* AgZn2InTe4 (I-4), (100) surface: r²SCAN+rVV10 surface energy 0.66 J/m2
* half-Heusler LiMgP (F-43m), (331) facet: r²SCAN+rVV10 surface energy 0.93 J/m2
* phosphorus pentoxide (P2O5) (P321), (0001) facet: DFT-r2SCAN surface energy 0.48 J/m2
* Ta5W2Mo2B2 (Cmmm), (130) facet: DFT-r2SCAN surface energy 3.58 J/m2
* MnFe (Pm-3m), (111) surface: DFT-r2SCAN surface energy 2.41 J/m2
* niobium dioxide (NbO2) (P2_1/c), (010) facet: r²SCAN+rVV10 surface energy 1.50 J/m2
* Y2InThN2 (P6_3/mmc), (0001) facet: DFT-PBEsol surface energy 1.39 J/m2
* Ir2Pt6BeSi3 (Cmmm), (001) facet: DFT-r2SCAN surface energy 2.07 J/m2
* Ta3Re (Immm), (114) facet: DFT-r2SCAN surface energy 3.29 J/m2
* Rb2GeH2 (P-1), (011) facet: DFT-r2SCAN surface energy 0.14 J/m2
* BaLa2Se4 (I-42d), (321) surface: DFT-r2SCAN surface energy 0.58 J/m2
* SrPt2Si (R-3m), (10-14) facet: DFT-r2SCAN surface energy 0.94 J/m2
* TlSn2Br5 (Pna2_1), (102) facet: r²SCAN+rVV10 surface energy 0.27 J/m2
* 4H-InN (P63mc), (11-20) surface: DFT-r2SCAN surface energy 1.52 J/m2
* Li5Te4I (I4/mmm), (102) facet: r²SCAN+rVV10 (remark: perhaps lowered by a distortion) surface energy 0.08 J/m2
* TaNS (R-3m), (0001) surface: DFT-r2SCAN surface energy 0.03 J/m2
* TaO(AsO4) (Pnma), (100) facet: DFT-r2SCAN surface energy 0.82 J/m2
* Sc4Hf2Tc3Al3 (P-3m1), (10-11) facet: DFT-r2SCAN surface energy 1.90 J/m2
* BaNi3P7 (Imm2), (001) facet, without spin polarization: DFT-r2SCAN surface energy 0.43 J/m2
* MgPt2Be2 (P4_2/mnm), (110) facet: DFT-PBEsol surface energy 1.75 J/m2
* AgVO3 (Fmmm), (010) surface: DFT-r2SCAN surface energy 0.10 J/m2
* Ca3InTe4 (Pm-3m), (310) facet: DFT-r2SCAN surface energy 0.42 J/m2
* Ca2Ti3O8 (R-3m), (10-11) facet: DFT-r2SCAN surface energy 1.00 J/m2
* Fe2BeAs2 (P2_1/m), (011) facet: DFT-r2SCAN surface energy 0.82 J/m2
* ordered Sr0.5Ca0.5AgAs (P-3m1), (10-12) facet: r²SCAN+rVV10 surface energy 0.93 J/m2
* ordered W0.5Mo0.5Se2 (P-6m2), (10-14) facet: r²SCAN+rVV10 (remark: may be polar) surface energy 1.18 J/m2
* Ba2SbBr (Fd-3m), (210) surface: r²SCAN+rVV10 surface energy 0.55 J/m2
* Ca2Ge3O8 (C2/m), (31-1) surface: DFT-r2SCAN surface energy 0.82 J/m2
* ordered SnTe0.2S0.8 (Cmc2_1), (041) facet: DFT-r2SCAN (remark: may be polar) surface energy 0.16 J/m2
* TiSe5 (P21/m), (20-1) surface: r²SCAN+D4 surface energy 0.15 J/m2
* InSnSiAs (R3m), (10-14) facet: r²SCAN+rVV10 (remark: may be polar) surface energy 1.02 J/m2
* ScCuGa4 (I4/mmm), (118) surface: DFT-PBEsol surface energy 1.06 J/m2